First-principles data

According to r²SCAN+U, the lithium thallium manganese fluoride LiTl₉Mn₃F₂₄ [R3m] has a maximum atomic magnetic moment μ_max of 4.17 μB, a saturation magnetic polarisation Js of 0.00 T and a FM stabilisation energy against the most favourable competing order of -27 meV per magnetic atom.
At the PBE level, RbSbF₆ [P1] shows a formation energy per atom of -2.50 eV atom⁻¹.